compound  space group  case  functional  remark  defect formation energy [eV]
InAl2N2P  Cm  neutral P_i defect, 36 atoms per supercell, pure elements as reference  DFT (r2SCAN)  -  3.8
CrTiWN3  P3m1  neutral Cr_W defect, 24 atoms per supercell, pure elements as reference  PET-OMat-S (machine-learned potential)  -  -0.2
MgCd3Se2Te2  P3m1  neutral Te_i defect, 48 atoms per supercell, pure elements as reference  optPBE-vdW  doubtful: it includes the strain energy of another functional's geometry  1.6
ZrTa5Mo6  C2/m  neutral v_Ta defect (site 3 of 3), 24 atoms per supercell, pure elements as reference  SevenNet-l3i5 (machine-learned potential)  -  3.3
Hf3S2Se2Te2  C2  neutral Te-on-S antisite, 27-atom cell, from the pure elements  MACE-MPA-0+D3(BJ) (machine-learned potential)  -  1.5
Ca2RhNiGe2  P-4m2  neutral v_Ca defect, 24 atoms per supercell, pure elements as reference  DFT (PBEsol)  -  2.2
In4Ga4PSb7  Pm  neutral v_Sb defect (site 3 of 7), 32 atoms per supercell, pure elements as reference  r²SCAN+rVV10  doubtful: it includes the strain energy of another functional's geometry  2.5
MgLaPd  P-62m  neutral Mg_La defect, 27 atoms per supercell, pure elements as reference  hybrid DFT (HSE06)  doubtful: it includes the strain energy of another functional's geometry  0.8